Calculated properties

Ca2SrP2O8 (R-3m, rhombohedral), [0001] axis strained by +3.6%, remaining dimensions unchanged by r2SCAN => calculated band gap 5.96 eV
O3-NaScO2, (0001)-plane biaxial strain: +3%, cell clamped out of plane by GW (G0W0@PBEsol) => calculated band gap 6.43 eV
NbCoPb (F-43m, cubic), (110)-plane biaxial strain: +4.5%, cell clamped out of plane by WC => calculated band gap 0.83 eV
ordered AlAs0.5Sb0.5 (Pmn21, orthorhombic) by HSE06 => calculated band gap 1.53 eV
Fe3Mn2Ni7 (Pmmm, orthorhombic) by PBE => calculated band gap 0.00 eV
siderite (FeCO3) (R-3c), +1.6% biaxial strain in the (0001) plane, other dimensions held by LDA => calculated band gap 0.00 eV
Ta5Al2C3 (R-3m, rhombohedral), -1% biaxial strain parallel to (0001) by r2SCAN => calculated band gap 0.00 eV
InGaSe2 (P-6m2), on the lattice of InGaS2 by RPBE+D3 => calculated band gap 0.83 eV
YSc2N3 (P-3m1) by HSE06 (remark: doubtful: the step to a band edge, which was taken from another method's bands, may not hold here) => calculated band gap 0.90 eV
TiAu (Pm-3m, cubic), lattice fixed to that of TiPt by WC => calculated band gap 0.00 eV
LiMn3Fe2O8 (R3m, rhombohedral), pressurized to 3 GPa by PBE => calculated band gap 0.00 eV
In2Al2P3As (Pmm2, orthorhombic), lattice fixed to that of In2Ga2P3As by PBE => calculated band gap 1.29 eV